Calculated properties

LAK on r²SCAN geometries run on non-crystalline In-Zn oxide of metal composition In:Zn = 1:1, In atom (bonded to 6 O; 3.98 Å from the defect) at an O vacancy (charge +2; the missing O was bonded to 4 In; nearest metals In at 2.2 Å, In at 2.3 Å, In at 2.4 Å, In at 2.8 Å and Zn at 3.2 Å) (remark: such values missed their lab check, which had only other elements; a learned potential made the glass) finished: ¹¹⁵In nuclear quadrupole coupling constant (C_Q) = -95 MHz
r²SCAN+rVV10 run on AlN(0001) (0.75 ML OH and 0.25 ML H2O filling the Al top sites) + 8.0 HCl adsorbed per nm², surface unit cell of 1.00 nm² (remark: a rebuilt layer, which a real surface needn't reach; from a provisional projection; the polar slab has an unscreened field; the starting surface has a lower form) finished: mean H-N ICOHP for added H bonded to 1 N = -9.06 eV, average H–N ICOBI of added H atoms coordinated to 1 N = 0.82
RPBE//rev-vdW-DF2 run on the reaction Rh(CH2CHCH2)(CO)2* → Rh(CO)2* + CH2CHCH2* on Si-terminated MnP-type RhSi(011) (axes b < a < c) precovered with 3.8 CH2CHCH2 per nm², 1.58 nm² cell (remark: the layer has a lower arrangement that the search missed; the saddle has no imaginary mode on a rigid slab; the surface itself rearranges; the reactant is unbound in this method, so this means little) finished: activation barrier relative to the adsorbed reactant = 0.01 eV
HSE06 on r²SCAN geometries run on non-crystalline In-Ga oxide of metal composition In:Ga = 1:1, O atom (bonded to 3 Ga; 3.95 Å from the defect) at an O vacancy (charge 0; the missing O was bonded to 3 Ga; nearest metals Ga at 1.4 Å, Ga at 1.9 Å, Ga at 2.3 Å, In at 3.4 Å and Ga at 3.7 Å) (remark: such values missed their lab check; a learned potential made the glass) finished: oxygen-17 quadrupolar coupling C_Q = 6.39 MHz